Calculated properties

Calculations on a (001) thin film of CrO2 (thickness t ≈ 7 Å) with r2SCAN meta-GGA yield a largest spin moment on one atom of 2.773 μB.
Calculations on the (110) surface of beta-Mn2V2O7 in C2/m (10.2 Å film) with DFT (PBE) yield a largest spin moment on one atom of 3.912 μB.
With DFT (PBEsol), we obtain for BaMoAsPO8 in Cm a largest spin moment on one atom of 1.619 μB and an energy of mixing from BaMoP2O8 and BaMoAs2O8 in the C2/m structure of 4.634 meV/atom.
With WC, we obtain for a neutral N vacancy (site 1 of 2) in beta-Si3N4 in P63/m (28-atom cell) a largest spin moment on one atom of 0.208 μB.
With DFT (PBE), we obtain for Li2VAlO4 in P2/m, No. 10 a largest spin moment on one atom of 1.798 μB.
Calculations on a sheet of CdCl2-type CoCl2 in R-3m (2 layers) with HSE06 hybrid DFT yield a largest spin moment on one atom of 2.671 μB.
Calculations on YMn2O4 in C2/c, No. 15 with vdW-DF-cx (remark: not the ground state) yield a largest spin moment on one atom of 4.543 μB.
Calculations on an atomically thin sheet of NiIBr with DFT-LDA yield a largest spin moment on one atom of 1.179 μB.
With PW91, we obtain for P substituting for S (next to 3 Mg and 1 Zn) in Mg2CdZnS4 in Pm (1 in 16) a largest spin moment on one atom of 0.582 μB.
Calculations on an atomically thin sheet of Cr2IBr5 with vdW-DF2 yield a largest spin moment on one atom of 2.877 μB.
Calculations on HfVO4 in Pc, No. 7 with r2SCAN meta-GGA yield a largest spin moment on one atom of 1.012 μB.
Calculations on C_N (site 4 of 6) in Y3ScIn4Al4N12 in P3m1, No. 156 (sublattice concentration 1/12) with LAK yield a largest spin moment on one atom of 0.262 μB.
Calculations on Zn substituting for Ag in NiAg in R-3m (1 in 16) with DFT (PBE) yield a largest spin moment on one atom of 0.152 μB.
Calculations on an atomically thin sheet of MnBi2Te4 in R-3m, No. 166 (2L) with r2SCAN meta-GGA yield a largest spin moment on one atom of 4.342 μB.
With DFT (PBE), we obtain for Cu_Mg in spinel MgRh2O4 in Fd-3m, No. 227 (sublattice concentration 1/8) a largest spin moment on one atom of 0.192 μB.
With AM05, we obtain for MnCoF4 in Cmm2, No. 35 a largest spin moment on one atom of 4.537 μB.
Calculations on CrOCl in Pmmn, No. 59 with LDA (VWN) yield a largest spin moment on one atom of 2.607 μB.
Calculations on a sheet of H2FeO2 in P-3m1 (1 layer) with LDA+U yield a largest spin moment on one atom of 3.606 μB.
With mBJ, we obtain for a neutral Be vacancy in BeSiP2 in R3m (52-atom cell) a largest spin moment on one atom of 0.000 μB.
Calculations on karelianite (V2O3) with DFT (PBE) yield a largest spin moment on one atom of 1.054 μB. Experimentally, V2O3 (R-3c) has an ordered moment of 1.2 μB (for V).
Calculations on Hf3Co3Ge2Si in P-6 with RPBE (remark: doubtful) yield a largest spin moment on one atom of 0.252 μB.
With PBE+U, we obtain for a sheet of CoNiBr4 in C2/m (2 layers) a largest spin moment on one atom of 2.606 μB.
With DFT (PBE), we obtain for GdAgS2 in R3m a largest spin moment on one atom of 6.778 μB.
With r2SCAN0, we obtain for Al_Sb^0 (next to 3 Al and 1 Ga) in Ga2Al3As3Sb2 in P1, No. 1 (calculated in a cell of 30 atoms) a largest spin moment on one atom of 0.000 μB.
With DFT (PBE), we obtain for an atomically thin sheet of FeBr3 in R-3, No. 148 (1-layer-thick film) a largest spin moment on one atom of 3.715 μB.
Calculations on V_W^0 in WMoSTe3 in P-3m1, No. 164 (calculated in a cell of 36 atoms) with DFT-LDA yield a largest spin moment on one atom of 0.000 μB.
With HSE06 hybrid DFT, we obtain for Te_I (site 2 of 2) in beta-BiI in C2/m, No. 12 (sublattice concentration 1/12) a largest spin moment on one atom of 0.101 μB.
With DFT (PBEsol), we obtain for a sheet of Cr2SeTe in P4mm (1 layer) a largest spin moment on one atom of 0.424 μB.
Calculations on the (11-20) RhCo surface in P-6m2, No. 187 (5.2 Å thick film) with DFT (PBEsol) yield a largest spin moment on one atom of 2.115 μB.
Calculations on Ge_B in a sheet of BP (sublattice concentration 1/16) with r2SCAN meta-GGA yield a largest spin moment on one atom of 0.071 μB.
Calculations on V_P^0 in AlGaNP in R3m, No. 160 (calculated in a cell of 28 atoms) with PBE+D3(BJ) yield a largest spin moment on one atom of 0.143 μB.
With DFT (PBEsol), we obtain for the (110) Mn2CoAu surface in P4/mmm, No. 123 (6.3 Å thick film) (remark: not the ground state; doubtful: differences from other cells or methods may come from unequal k-meshes, smearings or other settings) a largest spin moment on one atom of 3.552 μB.